Simulation summary

NbSiC₂ (R3m, No. 160) by r2SCAN+SOC => volume 12.3 Å³ per atom
AgGaSe2 (Amm2) by r²SCAN => density of states within about 0.4 eV of the Fermi level 0.215 states/eV per atom
FrCsAt₂ (P4/mmm, No. 123), +1.6% biaxial strain in the (001) plane by r²SCAN => lattice constant a 6.839 Å, lattice constant c 4.721 Å, density 5.835 g/cm³, mean distance to the nearest neighbour 4.155 Å, shortest distance from At to its first shell of neighbours 4.155 Å, longest distance from At to its first shell of neighbours 4.155 Å
Rb₃RhF₆ (R-3, No. 148) by r²SCAN => formation energy -2.61 eV per atom
Cr₃N₂ (R-3m, No. 166), -1.6% uniaxial strain along [1-100] by MACE-MPA-0 (machine-learned potential) => energy relative to the unstrained cell 1.993 meV/atom, uniaxial stress, positive in tension -4.628 GPa
TiNi₂Si₂ (I4/mmm, No. 139) by r²SCAN (remark: without LO-TO splitting) => highest zone-center phonon 554 cm⁻¹
Eu₂O₂Se (P-3m1, No. 164), -3% uniaxial strain along [11-20] by PBEsol+SOC => magnetic moment 2.39 μB per atom
Hf₂ZrSeS₅ (Cm, No. 8) by mBEEF => hole mass (harmonic mean over directions) 1.453 m_e, energy of mixing from Hf2ZrS6 and Hf2ZrSe6 in the Cm structure -0.414 meV/atom